{"formula": "Hf2SnS2Se4", "sg": "P3m1", "xc": "PET-OMat-S+D3(BJ) (machine-learned potential)", "energy of formation [eV per atom]": -1.10}
{"formula": "tetragonal FeIr₉V₂", "sg": "P4/mmm", "xc": "HSE06", "remark": "not the ground state", "theoretical band gap [eV]": 0.00}